Q: What does r2SCAN+rVV10 give for a C atom (bonded to H, O and C) of intact adsorbed MeCHO on dehydrated a-SiO$_2$ (strained, exposed Si sites, 1.4 free OH nm⁻²) (areal coverage of 0.69 per square nanometer) (remark: one small patch, and a learned potential made the glass; the surface is metastable, as it has a lower form; at best metastable, as a reacted form is lower)?
A: The r(C-H) is 1.10 angstrom, the r(C-O) is 1.24 angstrom, the bond length d(C-C) is 1.46 angstrom and the vertical position with respect to the top non-H surface atom prior to adsorption is 0.9 angstrom.

Q: What does r2SCAN give for a H$_{i}$-C$_{O}$ pair in corundum (alumina) (C1-symmetric defect with net charge +1)?
A: The C-H bond distance at the defect site is 1.076 angstrom and the net spin magnetic moment is 0 μB.

Q: What does r2SCAN+rVV10 give for a C atom (in C4H10Ga; bonded to 2 H, C and Ga; one of 2 alike) of the adsorbed product of the step O-H* + GaEt3 → O-GaEt2* + C2H6 on ZnO(0001) (wurtzite, hydroxylated, 5.6 bridging OH/nm²) (areal coverage of 0.92 per square nanometer) (remark: the slab has an unscreened polarization field; the product may have lower forms)?
A: The r(C-H) is 1.09 angstrom, the bond length d(C-C) is 1.53 angstrom, the r(C-Ga) is 1.98 angstrom and the vertical position with respect to the top non-H surface atom prior to adsorption is 2.6 angstrom.

Task: estimate the r2SCAN+rVV10 result for a C atom (bonded to H and 2 C, and to Ru of the surface; C-C 1.44 Å, C-surface Ru 2.17 Å; one of 2 alike) of intact adsorbed PhSH on clean Ru(0001) (areal coverage of 0.99 per square nanometer) (remark: at best metastable, as a reacted form is lower).
Answer: r(C-H) 1.08 angstrom and vertical position with respect to the top non-H surface atom prior to adsorption 2.2 angstrom

Task: estimate the r2SCAN+rVV10 result for a C atom (bonded to 3 H and O) of intact adsorbed MeOH on bare a-InGaZnO$_4$ (areal coverage of 0.86 per square nanometer) (remark: one small patch, and a learned potential made the glass).
Answer: r(C-H) 1.09 angstrom, r(C-O) 1.44 angstrom and vertical position with respect to the top non-H surface atom prior to adsorption 1.3 angstrom

Task: estimate the r2SCAN+rVV10 result for a C atom (in C2H5; bonded to 2 H and C, and to 2 Mo of the surface) of reacted ZnEt2 (split into C2H5Zn (on Mo) and C2H5 (on Mo)) on half-monolayer (2×1) phase of O in triply coordinated sites on Mo(110) (areal coverage of 0.89 per square nanometer) (remark: other products may be lower).
Answer: r(C-H) 1.10 angstrom, bond length d(C-C) 1.53 angstrom, shortest adsorbate–surface C–Mo distance 2.26 angstrom, longest C–Mo(surf) bond length 2.48 angstrom and vertical position with respect to the top non-H surface atom prior to adsorption 0.9 angstrom

Q: What does r2SCAN+rVV10 give for a C atom (bonded to 3 H and N; one of 3 alike) of intact adsorbed AlH3(NMe3) on pristine RuAl(110) (areal coverage of 1.00 per square nanometer) (remark: partly dissociated, with a bond stretched by over 18%)?
A: The r(C-H) is 1.09 angstrom, the r(C-N) is 1.48 angstrom and the vertical position with respect to the top non-H surface atom prior to adsorption is 4.5 angstrom.

Q: What does r2SCAN+rVV10 give for a C atom (bonded to H and 2 C) of intact adsorbed acetylacetone (enol) on pristine TiN(100) (areal coverage of 0.86 per square nanometer)?
A: The r(C-H) is 1.09 angstrom, the shortest C–C bond is 1.37 angstrom, the largest bonded C–C distance is 1.48 angstrom and the vertical position with respect to the top non-H surface atom prior to adsorption is 2.5 angstrom.